Simulation summary

Within r2SCAN+rVV10, the (010) surface of Rb3Cu2Cl7 (Ccce) (ending in Cl over Rb, from the bulk band edges) is found to have an electron affinity χ of 4.39 eV.

Within DFT-HSE06, the (001) surface of AgPtAsS2 (Cmc21) (ending in As over AgPt, from the bulk band edges) is found to have an electron affinity χ of 4.56 eV.

Within DFT-HSE06, the (10-17) surface of Ba4CaS5 (R-3m) (ending in half a plane of S over Ba, S, Ba, S and Ca, from the bulk band edges) is found to have an electron affinity χ of 2.07 eV.

Within DFT-r2SCAN, a (210)-oriented surface of BFN2Sr2 (Pnma, orthorhombic) (N-terminated, with F beneath, from the bulk band edges) is found to have an electron affinity χ of 0.96 eV.

Within DFT-HSE06, a (11-20)-oriented surface of K6MnS4 (P63mc, hexagonal) (K-terminated, with KS beneath, from the bulk band edges) is found to have an electron affinity χ of 0.24 eV.

Within DFT-HSE06, a (110)-oriented surface of Ba3N2OZn (P4/mmm, tetragonal) (Ba3N2OZn-terminated, with Ba3N2OZn beneath, from the bulk band edges) is found to have an electron affinity χ of 1.76 eV.

Within DFT-r2SCAN, a (0001)-oriented surface of CaMn2P2 (P-3m1, trigonal) (terminated by half a layer of Ca, with P beneath, from the bulk band edges) (remark: The ionisation energy lies outside the usual range, so it may be wrong) is found to have an electron affinity χ of 0.77 eV.

A (111)-oriented surface of monoclinic indium germanate (O-terminated, with InO beneath, from the bulk band edges) was studied in DFT-r2SCAN, where its electron affinity χ equals 5.01 eV.

Within DFT-HSE06, a (001)-oriented surface of β-lithium vanadyl phosphate (terminated by half a layer of O, with V, O, P, Li2O4, P, O, V and 4 O beneath, from the bulk band edges) is found to have an electron affinity χ of 3.43 eV.

A (0001)-oriented surface of AgSTeY (R-3m, rhombohedral) (Ag-terminated, with Te beneath, from the bulk band edges) was studied in r2SCAN+rVV10, where its electron affinity χ equals 3.11 eV.

The (10-11) surface of NaLuS2 (R-3m) (ending in half a plane of Na over S, from the bulk band edges) was studied in DFT-HSE06, where its electron affinity χ equals 2.39 eV.

Within DFT-r2SCAN, a (110)-oriented surface of Cu2S2Se2SiZn (C2, monoclinic) (terminated by half a layer of Se, with Zn beneath, from the bulk band edges) is found to have an electron affinity χ of 3.94 eV.

A (111)-oriented surface of cesium silver antimony chloride double perovskite (Fm-3m, cubic) (terminated by half a layer of Ag, with CsCl3 beneath, from the bulk band edges) was studied in r2SCAN+rVV10, where its electron affinity χ equals 3.43 eV.

The (101) surface of ZnBe2Se3 (Cc) (ending in Se over ZnBe2Se, from the bulk band edges) was studied in DFT-HSE06, where its electron affinity χ equals 2.79 eV.

A (010)-oriented surface of Fe4Ni3O24P6 (P-1, triclinic) (terminated by half a layer of O, with half a layer of O and FeO beneath, from the bulk band edges) was studied in DFT-HSE06, where its electron affinity χ equals 4.88 eV.

A (100)-oriented surface of ordered Cd0.25Zn0.75Se (P-43m, cubic) (terminated by half a layer of Zn, with 2 Se beneath, from the bulk band edges) was studied in DFT-HSE06, where its electron affinity χ equals 3.89 eV.

A (001)-oriented surface of Al2HgS4 (I-4, tetragonal) (terminated by half a layer of Al, with 2 S beneath, from the bulk band edges) was studied in DFT-HSE06, where its electron affinity χ equals 4.89 eV.

A (100)-oriented surface of CoNa5O2S (P4/mmm, tetragonal) (Na2S-terminated, with Na3CoO2 beneath, from the bulk band edges) was studied in DFT-r2SCAN, where its electron affinity χ equals 1.32 eV.

The (013) surface of NbIrS4 (Pmn21) (ending in S over S, NbS (out of Nb2S), half a plane of S, S, IrS (out of IrS2), Nb, S and Ir2S2, from the bulk band edges) was studied in r2SCAN+rVV10, where its electron affinity χ equals 5.51 eV.

A (0001)-oriented surface of S2TlTm (R-3m, rhombohedral) (terminated by half a layer of Tl, with S beneath, from the bulk band edges) was studied in r2SCAN+rVV10 (remark: 4f levels left out), where its electron affinity χ equals 2.44 eV.

A (0001)-oriented surface of PrTe2Tl (R-3m, rhombohedral) (terminated by half a layer of Tl, with Te beneath, from the bulk band edges) was studied in DFT-HSE06 (remark: 4f levels left out), where its electron affinity χ equals 2.71 eV.

The (011) surface of LaP5 (P21/m) (ending in P over P, P and P, from the bulk band edges) was studied in DFT-HSE06, where its electron affinity χ equals 4.43 eV.

Within DFT-r2SCAN, a (001)-oriented surface of La5NO2S4 (C2/m, monoclinic) (terminated by half a layer of S, with LaS beneath, from the bulk band edges) is found to have an electron affinity χ of 3.48 eV.

The (010) surface of Pb3ZrTi2O9 (Pmm2) (ending in half a plane of PbO over TiO2, PbO and ZrO2, from the bulk band edges) was studied in DFT-r2SCAN, where its electron affinity χ equals 2.86 eV.

A (010)-oriented surface of FeH8Mg2Na2 (Pbam, orthorhombic) (H-terminated, with NaH beneath, from the bulk band edges) was studied in DFT-r2SCAN, where its electron affinity χ equals 1.66 eV.

Within DFT-HSE06, the (101) surface of Cu2CdSnTe4 (I-42m) (ending in half a plane of Cd over Te, from the bulk band edges) is found to have an electron affinity χ of 4.49 eV.

Within DFT-HSE06, a (121)-oriented surface of AsNSr3 (Pnma, orthorhombic) (terminated by Sr (out of 4 Sr), with 3 Sr (out of 4 Sr) and Sr beneath, from the bulk band edges) is found to have an electron affinity χ of 0.17 eV.

A (001)-oriented surface of Al4O8Ti (C2/m, monoclinic) (O-terminated, with Al beneath, from the bulk band edges) was studied in DFT-HSE06, where its electron affinity χ equals 5.37 eV.

A (001)-oriented surface of Mn3Pr2S12Sb4 (P-1, triclinic) (Mn-terminated, with S (out of SbS) and SbS beneath, from the bulk band edges) was studied in DFT-r2SCAN (remark: 4f levels left out), where its electron affinity χ equals 3.32 eV.

A (001)-oriented surface of beryllium diphosphide (P41212, tetragonal) (BeP-terminated, with 2 P beneath, from the bulk band edges) was studied in DFT-HSE06, where its electron affinity χ equals 3.71 eV.

Within DFT-HSE06, a (100)-oriented surface of AlNb4Se4Te4 (F-43m, cubic) (Te2Se-terminated, with Se beneath, from the bulk band edges) is found to have an electron affinity χ of 4.73 eV.

A (001)-oriented surface of stannite-type silver zinc tin sulfide (terminated by half a layer of Ag, with 2 S beneath, from the bulk band edges) was studied in DFT-HSE06, where its electron affinity χ equals 4.22 eV.